crystal; space group; method; result
Co3Sn2; Pnma; r2SCAN; "log-log slope of magnetic moment versus volume 1.20; bulk modulus 124 GPa"
Sr2Pd5Au12; #166; r2SCAN; "elastic stiffness C11 169 GPa; elastic stiffness C12 102 GPa; elastic stiffness C13 91.7 GPa; elastic stiffness C33 202 GPa; elastic stiffness C44 25.5 GPa; elastic stiffness C14 2.6 GPa"
Ra3Co2H12; #164; r2SCAN; "NN Co–H separation 1.53 Å; NN Ra–H separation 2.77 Å"
Ba2CaZn2; P4/mbm; r2SCAN; "per-atom electron population of the occupied Ba(5p) states 6.0; barium 5p band centre (filled states only, Fermi level at zero) -14.12 eV; per-atom electron population of the occupied Zn(3d) states 10; zinc 3d band centre (filled states only, Fermi level at zero) -7.26 eV"
Ag4Cu2F9; C2/c; r²SCAN+U; "Ag 4d partial density of states at the Fermi level per eV per Ag atom 0.86; Cu 3d partial density of states at the Fermi level per eV per Cu atom 0.066; F 2p partial density of states at the Fermi level per eV per F atom 0.15"
Ba2Cu6As3; P-62m; r2SCAN; "Ba 5d partial density of states at the Fermi level per eV per Ba atom 0.22; Cu 3d partial density of states at the Fermi level per eV per Cu atom 0.046; As 4s partial density of states at the Fermi level per eV per As atom 0.003; As 4p partial density of states at the Fermi level per eV per As atom 0.12"
Ra2NiN2; I4/mmm; r2SCAN; "distance to the convex hull 0.0 meV/atom; crystal binding energy relative to isolated atoms 3.90 eV/atom; calculated density 7.70 g/cm³; formation energy with SOC -0.469 eV/atom"
Cr3Co3B8; #25; r2SCAN; "smallest boron–boron separation d_min 1.72 Å; NN Co–B separation 2.01 Å; NN Cr–B separation 2.08 Å"
RbPt2Te3; R-3m; r²SCAN+rVV10; "per-atom electron population of the occupied Te(5p) states 4.3; occupied Te 5p band center relative to the valence band maximum -3.00 eV"
PrH2Cl; #166; r²SCAN+rVV10; E_form -1.4 eV/atom
C4H12N2NiO6S2; P21/c; r²SCAN+rVV10; "Pugh's ratio B/G 1.64; speed of sound (longitudinal) 4.40 km/s; S-wave velocity VS 2.55 km/s; average sound velocity 2.83 km/s; TD 411 K; minimum lattice thermal conductivity 1.3 W/(m K)"
CaFeIrGe2; #119; r2SCAN; E_form -0.5 eV/atom
SrAu3Si2; C2/m; r2SCAN; "interband imaginary permittivity ε″ at 0.5 eV 84; interband imaginary permittivity ε″ at 0.75 eV 44; interband imaginary permittivity ε″ at 1 eV 26; interband imaginary permittivity ε″ at 1.25 eV 23; interband imaginary permittivity ε″ at 1.5 eV 19; interband imaginary permittivity ε″ at 2 eV 14"
Th2Cd3Sn3; Pmmm; r2SCAN; "L* 83; redness (a*) -1; b* value 5; CIELAB chroma C* 5"
Na3CrRh2Se6; #12; r2SCAN; Curie–Weiss θ -8.6 K
K6H2ClF3; C2/m; r2SCAN; "per-atom electron population of the occupied K(3p) states 6.0; occupied K 3p band center relative to the valence band maximum -12.81 eV; per-atom electron population of the occupied H(1s) states 1.6; occupied H 1s band center relative to the valence band maximum -0.21 eV; per-atom electron population of the occupied Cl(3p) states 5.7; occupied Cl 3p band center relative to the valence band maximum -2.55 eV"
CuAg2ZnGa; #44; r2SCAN; "per-atom electron population of the occupied Cu(3d) states 9.8; copper 3d band centre (filled states only, Fermi level at zero) -3.08 eV; per-atom electron population of the occupied Ag(4d) states 9.8; silver 4d band centre (filled states only, Fermi level at zero) -5.30 eV; per-atom electron population of the occupied Zn(3d) states 10; zinc 3d band centre (filled states only, Fermi level at zero) -7.70 eV"
Li3Sr2MoO6; #12; r²SCAN+U shifted to the HSE06 gap; "computed excess of the optical onset over the energy gap 0.22 eV; photon energy at which the direct absorption coefficient reaches 10 μm⁻¹ 3.87 eV; direct contribution to the absorption coefficient at 589 nm 1.1 per μm; ideal PCE at 0.5 μm absorber thickness (direct transitions only) 4.6 %"
eta-Zr4Cu2O; -; r2SCAN; "log-log slope of magnetic moment versus volume 2.15; bulk modulus 144 GPa"
C14H4O6; #14; r²SCAN+rVV10; E_form -0.4 eV/atom
LaGa3; #194; r2SCAN; "hyperbolic spectral bandwidth Δ(ħω) 0.00 eV; average imaginary part of the interband relative permittivity (800–2500 nm) 42"
C12H12N4; #15; r²SCAN+SOC; "spin-splitting energy ΔE (VB) 0.00 meV; α (VB spin splitting) 0.00 eV Å; CB spin splitting 0.00 meV; conduction-band spin-splitting coefficient α 0.00 eV Å"
Zr4FeRh3; P4/mmm; r2SCAN; "plasma frequency 4.31 eV; RMS Fermi velocity 4.33 ×10⁵ m/s; resistivity–mean free path product (ρλ) 12.3 ×10⁻¹⁶ Ω m²; smallest intraband plasma frequency 1.78 eV; ħω_p (max) 5.13 eV; ρλ along the most favorable axis 8.79 ×10⁻¹⁶ Ω m²"
Ca7Tl2PbN2; #65; r2SCAN; "average partial charge on calcium by Bader partitioning 1.35 e; average partial charge on thallium by Bader partitioning -1.46 e; average partial charge on lead by Bader partitioning -2.37 e; average partial charge on nitrogen by Bader partitioning -2.07 e"
TaNiPd; #63; r2SCAN; "plasma frequency 4.34 eV; RMS Fermi velocity 4.11 ×10⁵ m/s; resistivity–mean free path product (ρλ) 11.1 ×10⁻¹⁶ Ω m²; smallest intraband plasma frequency 2.72 eV; ħω_p (max) 5.97 eV; ρλ along the most favorable axis 5.98 ×10⁻¹⁶ Ω m²"
SrCu2ZnGa; Imm2; r2SCAN; "interband imaginary permittivity ε″ at 0.5 eV 40; interband imaginary permittivity ε″ at 0.75 eV 53; interband imaginary permittivity ε″ at 1 eV 43; interband imaginary permittivity ε″ at 1.25 eV 30; interband imaginary permittivity ε″ at 1.5 eV 29; interband imaginary permittivity ε″ at 2 eV 16"
HfZr2Ni4P4; Pm; r2SCAN; "NN Ni–P separation 2.27 Å; NN Hf–P separation 2.52 Å; NN Zr–P separation 2.66 Å"
ZrAgZn2; Cmcm; r2SCAN; "L* 79; redness (a*) -1; b* value 2; CIELAB chroma C* 2"
PuSbO5; #15; r²SCAN+U; net magnetic moment μ 0.0 μB per atom
AgNb2PS10; #15; r²SCAN+rVV10; "elastic stiffness C11 30.7 GPa; elastic stiffness C12 15.9 GPa; elastic stiffness C13 18.3 GPa; elastic stiffness C22 32.5 GPa; elastic stiffness C23 12.6 GPa; elastic stiffness C33 108 GPa"
Ru2AlSn; #123; r2SCAN; volume 15 Å³ per atom
Ti2Mn5AlB2; #127; r2SCAN; volume 12 Å³ per atom